Ra3ThS7 (Imm2)
functional: r2SCAN+rVV10
Vzz at the Th nucleus: -13.1 ×10²¹ V/m²
(Vxx − Vyy)/Vzz at the Th site: 0.42
magnitude of CQ(Th): 984 MHz
Th NQR frequency ν_NQR (highest line): 286 MHz

orthorhombic NiAl2Si2 (Immm, #71)
functional: DFT (r2SCAN)
Vzz at the Ni nucleus: -0.85 ×10²¹ V/m²
(Vxx − Vyy)/Vzz at the Ni site: 0.30
magnitude of CQ(Ni): 3.31 MHz
Ni NQR frequency ν_NQR (highest line): 1.68 MHz
Vzz at the Al nucleus: 2.20 ×10²¹ V/m²
(Vxx − Vyy)/Vzz at the Al site: 0.23